Computed values

gas-phase reaction Sn(CH3)4 + PH3 → Sn(CH3)3(PH2) + CH4
functional: ωB97M-V//ωB97X-D3(BJ)
ΔH of reaction at 298 K: -55.9 kJ mol⁻¹
reaction Gibbs free energy (T = 100 °C, p = 1 bar): -58.9 kJ mol⁻¹
reaction Gibbs free energy (T = 200 °C, p = 1 bar): -59.5 kJ mol⁻¹
reaction Gibbs free energy (T = 300 °C, p = 1 bar): -60.0 kJ mol⁻¹
reaction Gibbs free energy (T = 400 °C, p = 1 bar): -60.5 kJ mol⁻¹

Ir-segregated Mo(001)/TiN(001) coincidence interface, most stable site, one solute atom per 0.79 nm², matched at 8:9 surface cells, rotated by 45°, TiN strained by -0.7% and -0.7%
functional: r²SCAN
remark: an idealized interface, with no sites tried inside the TiN
shortest Ir–Ti interatomic distance involving the solute: 2.42 angstrom
shortest Ir–Mo interatomic distance involving the solute: 2.65 angstrom
Ir solute charge from Bader analysis: -1.50 e
on-site moment of the Ir solute by Hirshfeld population analysis: 0.00 μB
iridium solute atomic volume from Voronoi analysis: 15.1 Å^3

(CH3)2NNH2(ads) → CH3N(CH2)NH2(ads) + H(ads) on Ru(0001) with 1.3 nm⁻² of preadsorbed hexafluoroacetylacetonate, 1.59 nm² cell, hfac: hexafluoroacetylacetonate
functional: optB88-vdW//rev-vdW-DF2
remark: the same calculation in rev-vdW-DF2 missed its lab check on clean surfaces' barriers; any barrier to entering the layer is left out
E_TS relative to the gas-phase reactant: -1.85 eV

gaseous ZnCl(OEt), name: chloro(ethoxo)zinc
functional: binary-encounter-Bethe (BEB) theory on G0W0 levels//ωB97X-D3(BJ)
remark: not checked against measurements
electron energy at which the ionization cross section peaks: 82 eV